Computed values

When Ag₂HgSnTeSe₃ (Cm, No. 8) is calculated with HSE06, the theoretical electronic band gap is 0.19 eV.